When the (010) surface of K2MgAu9 (Pmmm) is calculated with RPBE (remark: on (010), next to Au and K), the RPBE activation energy for O2 dissociation from the gas phase is 0.84 eV, the RPBE activation energy for O2* dissociation is 1.47 eV, the transition-state energy ETS for dissociative adsorption of O2 with the RPBE functional is 0.84 eV and the E_ads(dissociated O2, adjacent fragments, RPBE) is -0.20 eV.

We ran RPBE on a B8 Hg2 Sc5(0001) slab (P-3m1) (remark: on (0001), next to Hg) and found that its RPBE activation energy for O2 dissociation from the gas phase is 0.94 eV, its RPBE activation energy for O2* dissociation is 1.07 eV, its transition-state energy ETS for dissociative adsorption of O2 with the RPBE functional is 0.94 eV and its E_ads(dissociated O2, adjacent fragments, RPBE) is 0.26 eV.

When an Au1 Ni3 Pd2(001) slab (P-1) is calculated with RPBE (remark: on the first side of (001), next to Au and Pd), the RPBE activation energy for O2 dissociation from the gas phase is 0.92 eV, the RPBE activation energy for O2* dissociation is 1.16 eV, the transition-state energy ETS for dissociative adsorption of O2 with the RPBE functional is 0.92 eV and the E_ads(dissociated O2, adjacent fragments, RPBE) is 0.61 eV.

When a Co1 Pd2 Pt2(001) slab (P2/m) is calculated with RPBE (remark: on (001), next to Pd), the RPBE activation energy for O2 dissociation from the gas phase is 0.59 eV, the RPBE activation energy for O2* dissociation is 0.87 eV, the transition-state energy ETS for dissociative adsorption of O2 with the RPBE functional is 0.59 eV and the E_ads(dissociated O2, adjacent fragments, RPBE) is -1.09 eV.

We ran RPBE on a Ni1 Pd2 Tc3(010) slab (P21/m) (remark: on (010)) and found that its RPBE activation energy for O2 dissociation from the gas phase is 0.00 eV.